Simulation summary

ReMoS4, ultrathin sheet, +3% equibiaxial in-plane strain by DFT (PBEsol) → electronic density of states near the Fermi level (within about 0.2 eV) 0.581 states/eV per atom, strain energy per atom 15.33 meV atom⁻¹, average in-plane stress σ_2D (+ tensile, − compressive) 2.516 N/m